First-principles data

compound; system; theory; remark; E_bind (>0 if bound) with respect to 2 separate F_i at 5.7 Å inside a-HfO2, E_F at the a-In3GaZn2O8 valence-band maximum [eV]; binding energy (positive if bound) relative to 2 separate atoms of interstitial F 5.7 Å into the amorphous HfO2, Fermi level at mid-gap of amorphous In3GaZn2O8 [eV]
an O vacancy with added 2 F near the interface of amorphous HfO2 on amorphous In3GaZn2O8; 0.0 Å into the amorphous HfO2 from interface 2; HSE06; "one site in one model; includes a wider rearrangement of the stack; a lower structure may be missing; not checked against measurements"; 2.49; 1.21